Simulation summary

| compound | system | functional | remark | result |
|---|---|---|---|---|
| low-density a-InGaZnO4 model with ρ = 5.24 g·cm⁻³ | O atom (neighbours Zn at 1.91 Å (which has 3 O), Ga at 1.91 Å (3 O), Zn at 1.92 Å (4 O), Zn at 2.11 Å (4 O); 2.74 Å from the defect) at an O vacancy (charge 0; the missing O was bonded to 1 In, 1 Ga and 1 Zn; nearest metals In at 1.4 Å, Ga at 1.4 Å, Zn at 2.6 Å, Zn at 3.4 Å and Zn at 3.5 Å), broadened by 1 eV, energy scale aligned to the experimental peak of ZnO | LAK with a full core hole on r2SCAN geometries | not checked against measurements; a learned potential made the glass | O K-edge XANES peak height (absolute cross section, peak 1 of 4) 0.99 Mb; absolute height of the 2nd of 4 peaks in the oxygen K-edge absorption spectrum 0.86 Mb; O K-edge absorption cross section at the 3rd of 4 peaks 0.53 Mb; oxygen K-edge X-ray absorption cross section at peak 4 of 4 0.41 Mb |
| non-crystalline In–Ga–Zn oxide with [In]:[Ga]:[Zn] = 2:3:1 | O atom (neighbours Ga at 1.84 Å (which has 4 O), Ga at 2.03 Å (5 O), Ga at 2.16 Å (5 O), In at 2.25 Å (6 O)), defect-free, melt-quenched sample 1, broadened by 1 eV, energy scale aligned to the experimental peak of ZnO | r2SCAN with a full core hole | not checked against measurements; a learned potential made the glass | O K-edge XANES peak height (absolute cross section, peak 1 of 3) 1.50 Mb; absolute height of the 2nd of 3 peaks in the oxygen K-edge absorption spectrum 0.87 Mb; O K-edge absorption cross section at the 3rd of 3 peaks 0.67 Mb |
| amorphous In-Ga oxide (In:Ga = 2:1) | O atom (neighbours In at 2.00 Å (which has 5 O), In at 2.04 Å (6 O), In at 2.19 Å (6 O)), defect-free, quenched sample 8, 1 eV broadening, energy scale calibrated to ZnO's measured peak | r2SCAN with half a core hole | not checked against measurements; a learned potential made the glass | O K-edge XANES peak height (absolute cross section, peak 1 of 5) 1.19 Mb; absolute height of the 2nd of 5 peaks in the oxygen K-edge absorption spectrum 0.78 Mb; O K-edge absorption cross section at the 3rd of 5 peaks 0.82 Mb; oxygen K-edge X-ray absorption cross section at peak 4 of 5 0.81 Mb; oxygen K-edge X-ray absorption cross section at peak 5 of 5 0.50 Mb |
| a-GaZnO (Ga:Zn = 1:5) | O atom (neighbours Ga at 1.88 Å (which has 4 O), Zn at 1.99 Å (4 O), Zn at 2.00 Å (4 O), Zn at 2.08 Å (5 O)), defect-free, melt-quenched sample 5, broadened by 1 eV, energy scale aligned to the experimental peak of ZnO | LAK with a full core hole on r2SCAN geometries | not checked against measurements; a learned potential made the glass | O K-edge XANES peak height (absolute cross section, peak 1 of 3) 1.20 Mb; absolute height of the 2nd of 3 peaks in the oxygen K-edge absorption spectrum 1.07 Mb; O K-edge absorption cross section at the 3rd of 3 peaks 0.45 Mb |
| amorphous Ga-Zn oxide (Ga:Zn = 2:1) | O atom (neighbours Ga at 1.88 Å (which has 4 O), Ga at 1.92 Å (4 O), Zn at 2.05 Å (4 O), Zn at 2.11 Å (4 O)), defect-free, quenched sample 6, 1 eV broadening, energy scale calibrated to ZnO's measured peak | LAK with a full core hole on r2SCAN geometries | not checked against measurements; a learned potential made the glass | O K-edge XANES peak height (absolute cross section, peak 1 of 2) 1.15 Mb; absolute height of the 2nd of 2 peaks in the oxygen K-edge absorption spectrum 1.11 Mb |
| non-crystalline In–Ga–Zn oxide with [In]:[Ga]:[Zn] = 3:1:2 | O atom (neighbours Ga at 1.82 Å (which has 4 O), Ga at 1.85 Å (4 O), In at 2.17 Å (5 O)), defect-free, melt-quenched sample 5, broadened by 1 eV, energy scale aligned to the experimental peak of ZnO | r2SCAN with half a core hole | not checked against measurements; a learned potential made the glass | O K-edge XANES peak height (absolute cross section, peak 1 of 2) 1.22 Mb; absolute height of the 2nd of 2 peaks in the oxygen K-edge absorption spectrum 0.41 Mb |
| amorphous In-Zn oxide (In:Zn = 1:3) | O atom (of a hydroxyl; neighbours Zn at 1.91 Å (which has 4 O), In at 2.16 Å (5 O), In at 2.17 Å (6 O); H at 1.073 Å; 1.07 Å from the defect) at interstitial H (charge +1; as a hydroxyl; nearest metals Zn at 2.4 Å, Zn at 2.5 Å, In at 2.6 Å, In at 2.7 Å and In at 2.7 Å), 1 eV broadening, energy scale calibrated to ZnO's measured peak | r2SCAN with a full core hole | not checked against measurements; a learned potential made the glass | O K-edge XANES peak height (absolute cross section, peak 1 of 2) 0.76 Mb; absolute height of the 2nd of 2 peaks in the oxygen K-edge absorption spectrum 1.38 Mb |
| non-crystalline In–Ga–Zn oxide with [In]:[Ga]:[Zn] = 1:1:2 | O atom (neighbours Ga at 1.78 Å (which has 4 O), In at 2.05 Å (5 O), Zn at 2.10 Å (5 O)), defect-free, melt-quenched sample 5, broadened by 1 eV, energy scale aligned to the experimental peak of ZnO | r2SCAN with half a core hole | not checked against measurements; a learned potential made the glass | O K-edge XANES peak height (absolute cross section, peak 1 of 6) 0.81 Mb; absolute height of the 2nd of 6 peaks in the oxygen K-edge absorption spectrum 0.82 Mb; O K-edge absorption cross section at the 3rd of 6 peaks 0.88 Mb; oxygen K-edge X-ray absorption cross section at peak 4 of 6 0.78 Mb; oxygen K-edge X-ray absorption cross section at peak 5 of 6 0.69 Mb; oxygen K-edge X-ray absorption cross section at peak 6 of 6 0.51 Mb |
| non-crystalline In–Ga–Zn oxide with [In]:[Ga]:[Zn] = 3:2:1 | O atom (neighbours Ga at 1.85 Å (which has 4 O), In at 2.21 Å (6 O), In at 2.21 Å (6 O), Ga at 2.22 Å (5 O)), defect-free, melt-quenched sample 4, broadened by 1 eV, energy scale aligned to the experimental peak of ZnO | r2SCAN with a full core hole | not checked against measurements; a learned potential made the glass | O K-edge XANES peak height (absolute cross section, peak 1 of 3) 0.93 Mb; absolute height of the 2nd of 3 peaks in the oxygen K-edge absorption spectrum 0.90 Mb; O K-edge absorption cross section at the 3rd of 3 peaks 0.52 Mb |
| a-InGaO (In:Ga = 1:2) | O atom (neighbours Ga at 1.86 Å (which has 4 O), In at 2.09 Å (5 O), Ga at 2.12 Å (5 O), In at 2.26 Å (6 O)), defect-free, melt-quenched sample 4, broadened by 1 eV, energy scale aligned to the experimental peak of ZnO | r2SCAN with half a core hole | not checked against measurements; a learned potential made the glass | O K-edge XANES peak height (absolute cross section, peak 1 of 4) 1.02 Mb; absolute height of the 2nd of 4 peaks in the oxygen K-edge absorption spectrum 1.05 Mb; O K-edge absorption cross section at the 3rd of 4 peaks 0.46 Mb; oxygen K-edge X-ray absorption cross section at peak 4 of 4 0.43 Mb |
| a-InGaO (In:Ga = 1:1) | O atom (neighbours Ga at 1.86 Å (which has 4 O), In at 2.09 Å (5 O), In at 2.12 Å (6 O)), defect-free, melt-quenched sample 8, broadened by 1 eV, energy scale aligned to the experimental peak of ZnO | r2SCAN with half a core hole | not checked against measurements; a learned potential made the glass | O K-edge XANES peak height (absolute cross section, peak 1 of 4) 0.92 Mb; absolute height of the 2nd of 4 peaks in the oxygen K-edge absorption spectrum 1.14 Mb; O K-edge absorption cross section at the 3rd of 4 peaks 0.65 Mb; oxygen K-edge X-ray absorption cross section at peak 4 of 4 0.39 Mb |
| a-InZnO (In:Zn = 1:2) | O atom (neighbours Zn at 1.96 Å (which has 4 O), Zn at 1.97 Å (4 O), Zn at 2.07 Å (4 O), In at 2.21 Å (6 O)), defect-free, melt-quenched sample 5, broadened by 1 eV, energy scale aligned to the experimental peak of ZnO | LAK with a full core hole on r2SCAN geometries | not checked against measurements; a learned potential made the glass | O K-edge XANES peak height (absolute cross section, peak 1 of 4) 0.94 Mb; absolute height of the 2nd of 4 peaks in the oxygen K-edge absorption spectrum 0.92 Mb; O K-edge absorption cross section at the 3rd of 4 peaks 0.35 Mb; oxygen K-edge X-ray absorption cross section at peak 4 of 4 0.35 Mb |
| non-crystalline In–Ga–Zn oxide with [In]:[Ga]:[Zn] = 1:4:1 | O atom (neighbours Ga at 1.81 Å (which has 4 O), Zn at 1.89 Å (4 O), Zn at 1.98 Å (5 O)), defect-free, melt-quenched sample 5, broadened by 1 eV, energy scale aligned to the experimental peak of ZnO | r2SCAN with half a core hole | not checked against measurements; a learned potential made the glass | O K-edge XANES peak height (absolute cross section, peak 1 of 4) 1.18 Mb; absolute height of the 2nd of 4 peaks in the oxygen K-edge absorption spectrum 0.97 Mb; O K-edge absorption cross section at the 3rd of 4 peaks 0.64 Mb; oxygen K-edge X-ray absorption cross section at peak 4 of 4 0.43 Mb |
| a-InZnO (In:Zn = 5:1) | O atom (neighbours In at 2.05 Å (which has 5 O), In at 2.11 Å (6 O), In at 2.12 Å (6 O)), defect-free, melt-quenched sample 1, broadened by 1 eV, energy scale aligned to the experimental peak of ZnO | r2SCAN with half a core hole | not checked against measurements; a learned potential made the glass | O K-edge XANES peak height (absolute cross section, peak 1 of 2) 0.88 Mb; absolute height of the 2nd of 2 peaks in the oxygen K-edge absorption spectrum 1.04 Mb |
| non-crystalline In–Ga–Zn oxide with [In]:[Ga]:[Zn] = 2:2:1 | O atom (neighbours In at 2.02 Å (which has 5 O), In at 2.11 Å (6 O), In at 2.15 Å (6 O)), defect-free, melt-quenched sample 8, broadened by 1 eV, energy scale aligned to the experimental peak of ZnO | LAK with a full core hole on r2SCAN geometries | not checked against measurements; a learned potential made the glass | O K-edge XANES peak height (absolute cross section, peak 1 of 3) 1.01 Mb; absolute height of the 2nd of 3 peaks in the oxygen K-edge absorption spectrum 0.71 Mb; O K-edge absorption cross section at the 3rd of 3 peaks 0.40 Mb |
| amorphous In-Ga-Zn oxide (In:Ga:Zn = 2:1:3) | O atom (neighbours Zn at 1.90 Å (which has 4 O), Zn at 1.99 Å (5 O), In at 2.18 Å (5 O), Ga at 2.19 Å (5 O)), defect-free, quenched sample 2, 1 eV broadening, energy scale calibrated to ZnO's measured peak | r2SCAN with half a core hole | not checked against measurements; a learned potential made the glass | O K-edge XANES peak height (absolute cross section, peak 1 of 2) 1.13 Mb; absolute height of the 2nd of 2 peaks in the oxygen K-edge absorption spectrum 1.05 Mb |
| non-crystalline In–Ga–Zn oxide with [In]:[Ga]:[Zn] = 3:1:1 | O atom (neighbours Ga at 1.86 Å (which has 4 O), Zn at 2.06 Å (5 O), In at 2.34 Å (6 O), In at 2.48 Å (5 O)), defect-free, melt-quenched sample 6, broadened by 1 eV, energy scale aligned to the experimental peak of ZnO | r2SCAN with a full core hole | not checked against measurements; a learned potential made the glass | O K-edge XANES peak height (absolute cross section, peak 1 of 3) 1.29 Mb; absolute height of the 2nd of 3 peaks in the oxygen K-edge absorption spectrum 0.79 Mb; O K-edge absorption cross section at the 3rd of 3 peaks 0.41 Mb |
| a-GaZnO (Ga:Zn = 5:1) | O atom (neighbours Ga at 1.84 Å (which has 4 O), Ga at 1.92 Å (5 O), Ga at 1.97 Å (5 O)), quenched sample #3, defects: none, rearranged to lower energy, broadening: 1 eV, energy calibration: measured ZnO peak | r2SCAN with a full core hole | not checked against measurements; a learned potential made the glass | X-ray absorption cross section at the single peak of the oxygen K edge 1.36 Mb |
| amorphous Ga-Zn oxide (Ga:Zn = 1:1) | O atom (neighbours Ga at 1.80 Å (which has 4 O), Zn at 1.91 Å (4 O), Zn at 1.95 Å (5 O)), defect-free, quenched sample 6, 1 eV broadening, energy scale calibrated to ZnO's measured peak | r2SCAN with half a core hole | not checked against measurements; a learned potential made the glass | O K-edge XANES peak height (absolute cross section, peak 1 of 3) 1.13 Mb; absolute height of the 2nd of 3 peaks in the oxygen K-edge absorption spectrum 0.87 Mb; O K-edge absorption cross section at the 3rd of 3 peaks 0.48 Mb |
| non-crystalline In–Ga–Zn oxide with [In]:[Ga]:[Zn] = 1:3:2 | O atom (neighbours Ga at 1.86 Å (which has 4 O), Ga at 1.91 Å (4 O), Ga at 1.93 Å (4 O)), defect-free, melt-quenched sample 5, broadened by 1 eV, energy scale aligned to the experimental peak of ZnO | LAK with a full core hole on r2SCAN geometries | not checked against measurements; a learned potential made the glass | O K-edge XANES peak height (absolute cross section, peak 1 of 3) 1.24 Mb; absolute height of the 2nd of 3 peaks in the oxygen K-edge absorption spectrum 1.05 Mb; O K-edge absorption cross section at the 3rd of 3 peaks 0.37 Mb |
| amorphous In-Ga-Zn oxide (In:Ga:Zn = 1:2:1) | O atom (neighbours Ga at 1.80 Å (which has 4 O), Zn at 1.90 Å (4 O), Zn at 1.93 Å (4 O)), defect-free, quenched sample 6, 1 eV broadening, energy scale calibrated to ZnO's measured peak | r2SCAN with half a core hole | not checked against measurements; a learned potential made the glass | O K-edge XANES peak height (absolute cross section, peak 1 of 2) 1.30 Mb; absolute height of the 2nd of 2 peaks in the oxygen K-edge absorption spectrum 1.08 Mb |
| non-crystalline In–Ga–Zn oxide with [In]:[Ga]:[Zn] = 4:2:3 | O atom (neighbours Zn at 1.86 Å (which has 4 O), In at 2.04 Å (6 O), In at 2.05 Å (5 O)), defect-free, melt-quenched sample 6, broadened by 1 eV, energy scale aligned to the experimental peak of ZnO | LAK with a full core hole on r2SCAN geometries | not checked against measurements; a learned potential made the glass | O K-edge XANES peak height (absolute cross section, peak 1 of 4) 1.10 Mb; absolute height of the 2nd of 4 peaks in the oxygen K-edge absorption spectrum 0.75 Mb; O K-edge absorption cross section at the 3rd of 4 peaks 0.78 Mb; oxygen K-edge X-ray absorption cross section at peak 4 of 4 0.44 Mb |
| a-InZnO (In:Zn = 1:5) | O atom (neighbours Zn at 1.94 Å (which has 4 O), Zn at 1.97 Å (5 O), Zn at 2.10 Å (5 O), In at 2.12 Å (6 O)), defect-free, melt-quenched sample 2, broadened by 1 eV, energy scale aligned to the experimental peak of ZnO | r2SCAN with a full core hole | not checked against measurements; a learned potential made the glass | O K-edge XANES peak height (absolute cross section, peak 1 of 2) 0.93 Mb; absolute height of the 2nd of 2 peaks in the oxygen K-edge absorption spectrum 1.03 Mb |
| a-GaZnO (Ga:Zn = 1:2) | O atom (neighbours Zn at 1.94 Å (which has 3 O), Ga at 1.95 Å (4 O), Zn at 2.02 Å (4 O), Zn at 2.14 Å (5 O); 3.47 Å from the defect) at an O vacancy (charge +2; the missing O was bonded to 1 Ga and 3 Zn; nearest metals Zn at 2.3 Å, Zn at 2.4 Å, Zn at 2.7 Å, Ga at 3.0 Å and Ga at 3.5 Å), broadened by 1 eV, energy scale aligned to the experimental peak of ZnO | r2SCAN with half a core hole | not checked against measurements; a learned potential made the glass | O K-edge XANES peak height (absolute cross section, peak 1 of 4) 0.93 Mb; absolute height of the 2nd of 4 peaks in the oxygen K-edge absorption spectrum 1.25 Mb; O K-edge absorption cross section at the 3rd of 4 peaks 1.17 Mb; oxygen K-edge X-ray absorption cross section at peak 4 of 4 0.54 Mb |